Calculated properties

crystal & space group & theory & result & expt. \\
\hline
Mn$_{3}$O$_{4}$(OH)$_{2}$ & #12 & r²SCAN+U & calculated direct band gap 1.29 eV & - \\
ordered CaPd$_{2}$Sb$_{0.5}$As$_{1.5}$ & #115 & DFT (r2SCAN) & principal component of the electric field gradient at the calcium site 0.56 ×10²¹ V/m²; calcium electric field gradient (EFG) asymmetry parameter 0.29; magnitude of the Ca quadrupole coupling constant 0.557 MHz; Ca NQR frequency ν$_{NQR}$ (highest line) 0.118 MHz; principal component of the electric field gradient at the antimony site -17.1 ×10²¹ V/m²; antimony electric field gradient (EFG) asymmetry parameter 0.00 & - \\
RbAg$_{3}$HfS$_{4}$ & #215 & r²SCAN+rVV10 & average volume per atom 28 Å3/atom & - \\
Sc$_{2}$CrSi$_{2}$ & #12 & DFT (r2SCAN) & average volume per atom 18 Å3/atom & - \\
Na$_{3}$LuI$_{6}$ & #5 & r²SCAN+rVV10 & average Na Bader charge 0.86 e; average Lu Bader charge 1.94 e; average I Bader charge -0.76 e & - \\
C16H20S2 & C2221 & r²SCAN+rVV10 shifted to the HSE06 gap & direct optical absorption onset E$_{onset}$ at 1 μm⁻¹ 2.94 eV; calculated absorption onset energy minus bandgap 0.18 eV; direct optical absorption onset E$_{onset}$ at 10 μm⁻¹ 4.64 eV; direct absorption coefficient at 589 nm 0.00 per μm; η$_{max}$ of an ideal 0.5 μm thick solar cell (direct transitions only) 3.9 % & - \\
Y$_{2}$Rh$_{7}$P$_{4}$ & #31 & DFT (r2SCAN) & Rh–P nearest-neighbor distance 2.22 Å; Y–P nearest-neighbor distance 2.91 Å & - \\
monoclinic FeAsO4 & P21/c & r²SCAN+U & G 40.6 GPa; Young's modulus 105 GPa; Poisson's ratio σ 0.29; density 4.30 g/cm^3; bulk modulus 78.1 GPa; universal elastic anisotropy index 0.60 & density 4.32 g/cm³ (monoclinic, single crystal, specific gravity) \\